DFT results

When α-Sn (Fd-3m) is calculated with MACE-MPA-0 (machine-learned potential), the estimated Vickers hardness (empirical correlation) is 1.618 GPa, the longitudinal wave speed c_L in a polycrystal is 3.027 km/s, the polycrystalline transverse sound velocity is 1.395 km/s and the Debye temperature from elastic constants is 142.0 K. In the lab, it shows a Debye temperature of 210 K (gray, calorimetric, low-temperature limit). In the lab, Sn (I41/amd) shows a Vickers hardness of 5 kgf/mm², a longitudinal speed of sound of 3.3 km/s (isotropic) and a transverse speed of sound of 1670 m/s (298 K, rolled).
We ran LDA on diamond-cubic Ge (#227) and found that its estimated Vickers hardness (empirical correlation) is 7.514 GPa, its longitudinal wave speed c_L in a polycrystal is 5.076 km/s, its polycrystalline transverse sound velocity is 3.035 km/s and its Debye temperature from elastic constants is 355.1 K. Experimentally, it has a Knoop hardness of 800 kgf/mm² (diamond, 298 K), a longitudinal speed of sound of 5400 m/s, a transverse speed of sound of 3.1 km/s (293 K) and a Debye temperature of 378 K (diamond).
We ran PBE on GaSb-I and found that its estimated Vickers hardness (empirical correlation) is 4.276 GPa, its longitudinal wave speed c_L in a polycrystal is 3.950 km/s, its polycrystalline transverse sound velocity is 2.313 km/s and its Debye temperature from elastic constants is 245.6 K. When it is measured, the Knoop hardness is 4.48 GPa (sphalerite, varies by 0.27 GPa with indenter orientation), the longitudinal speed of sound is 4.26 km/s (298 K), the transverse speed of sound is 2.52 km/s and the Debye temperature is 265 K.